DFT results

We ran SevenNet-0 (machine-learned potential) on ordered Sn₀.₅Si₀.₅O₂ in P2₁ and found that its lowest optical phonon at the zone centre (negative if imaginary) is 80.91 cm⁻¹.

Experimentally, HgSe (F-43m) has a bulk modulus of 53.8 GPa. We ran LDA on HgSe in P63/mmc and found that its bulk modulus is 76 GPa.

We ran HSE06 on Sn₂Ge₅Si₅ in P3m1 and found that its calculated band gap is 0.47 eV.

When CdZn₃S₂Se₂ in P3m1 is calculated with Stillinger-Weber (force field), the shear modulus (Hill average) is 31.73 GPa, the Young's modulus (Hill average) is 83.28 GPa, the elastic constant C11 is 118.4 GPa, the elastic constant C12 is 53.41 GPa, the elastic constant C13 is 49.43 GPa and the elastic constant C33 is 123.6 GPa.